| crystal | case | theory | remark | log10 of the uptake rate on W(110) over that on Si3N4 (150 °C) | log10 of the uptake rate on W(110) over that on Si3N4 (250 °C) | log10 of the uptake rate on W(110) over that on Si3N4 (350 °C) |
|---|---|---|---|---|---|---|
| bare W(110) versus amorphous Si₃N₄ with 4.3 NH₂ and 4.3 NH per nm² | initial uptake of tetrakis(ethylmethylamido)hafnium after the inhibitor 3-hexyne (100 Pa; a full layer wherever it stays), gas-phase precursor at a pressure of 10 Pa | transition-state theory on r²SCAN+rVV10 (no better than guessing on published processes) | this method missed its lab check on sticking probabilities; first steps on ideal surfaces, not a film's selectivity; one patch of a glass that a learned potential made; the slab has a lower form; this approach missed its lab check on selectivity; uptake on W(110) is rough | -24.1 | -20.2 | -17.3 |